## aqueous species MoOF₅⁻, oct., spin mult. 1
B3LYP-D4/C-PCM with 12 explicit outer waters results
average Mo–F bond length: 1.917 angstrom
average Mo–O(oxo) bond length: 1.672 angstrom
number of solute–H···OH₂ hydrogen bonds to the outer waters: 0.00
number of hydrogen bonds donated to the solute by outer-shell water molecules: 3

## aqueous [MoO2F3(H2O)]⁻, octahedral, singlet
B3LYP-D4/C-PCM with 12 explicit outer waters results
average Mo–F bond length: 1.983 angstrom
average Mo–O(oxo) bond length: 1.704 angstrom
average Mo–Ow bond distance: 2.247 angstrom
number of solute–H···OH₂ hydrogen bonds to the outer waters: 2
number of hydrogen bonds donated to the solute by outer-shell water molecules: 5

## aqueous species MoF₇⁻, capped octahedral, singlet
B3LYP-D4/C-PCM with 12 explicit outer waters results
average Mo–F bond length: 1.893 angstrom
number of solute–H···OH₂ hydrogen bonds to the outer waters: 0.00
number of hydrogen bonds donated to the solute by outer-shell water molecules: 3

## [MoF₆]2- (solvent: water), octahedral, spin multiplicity 3
B3LYP-D4/C-PCM with 12 explicit outer waters results
average Mo–F bond length: 1.973 angstrom
number of solute–H···OH₂ hydrogen bonds to the outer waters: 0.00
number of hydrogen bonds donated to the solute by outer-shell water molecules: 6